Computed values

Compound; Space group; System; Theory; Density of electronic states g(E) within roughly 0.4 eV on either side of the Fermi level [states/eV per atom]; Strain energy per atom [meV atom⁻¹]; Mean biaxial stress (tension positive) [GPa]
ordered Sn1.25Si0.75Pb; P3m1; +3% biaxial strain in the (11-20) plane, other dimensions held; DFT-PBEsol; 0.293; 17.00; 2.631